Simulation summary

TaNb2, (001) film, about 10 Å thick, with Ni for the outermost Nb by r²SCAN → density of states within about 0.2 eV of the Fermi level 1.152 states/eV per atom
trigonal S7TaTeW3 [P3m1], neutral missing sulfur atom (v_S) (site 7 of 7), 36-atom supercell, referenced to the pure elements by BEEF-vdW (remark: doubtful: it includes the strain energy of another functional's geometry) → defect formation energy 2.77 eV
trigonal Mo2P4TaW [P3m1] by r²SCAN → lattice constant a 3.254 Å, lattice constant c 12.88 Å, density 9.575 g/cm³, mean distance to the nearest neighbour 2.464 Å, shortest distance between two atoms 2.452 Å
triclinic CuO3Ti [P-1] by HSE12s → calculated widest gap near the Fermi level 4.569 eV, calculated gap between filled and empty levels 4.569 eV, largest spin moment on one atom 0.824 μB
trigonal Sc2Se3 [P-3m1] by SCAN+rVV10 → hole mass (harmonic mean over directions) 0.699 m_e
tetragonal Cl3KMn [P4/mbm] by SCAN+rVV10 (remark: not the ground state; doubtful: it includes the strain energy of another functional's geometry) → energy of formation -1.89 eV per atom [observed: Cl3KMn (phase not stated): formation enthalpy = -223.4 kcal/mol (298 K, solution calorimetry)]
monoclinic Fe5Hf6Ni [C2/m] by r²SCAN+rVV10 → density of states within about 0.4 eV of the Fermi level 0.575 states/eV per atom
triclinic ordered BaSi0.5Ge0.5Te3 [P1] by GGA-PBEsol → volume 35.3 Å³ per atom